SnZn4Se5 (I-4) / DFT-LDA / volume 24.1 Å³/atom
CaTlO6I (P312) / HSE / calculated band gap 3.23 eV
GaAlB2P4 (Amm2) / PET-OMAD-S (machine-learned potential) (remark: without LO-TO splitting) / highest zone-center phonon 659 cm-1
ordered Si0.5Ge0.5 (R3m) / r²SCAN / volume 21.3 Å³/atom